Calculated properties

When purple plague (AuAl₂) is calculated with DFT-r2SCAN, the luminous transmittance in daylight (200 nm film) is 1 %, the −ε′/ε″ (555 nm) is 0.00, the 555 nm reflectivity is 22 % and the polarization-dependent reflectance difference (555 nm) is 0 points.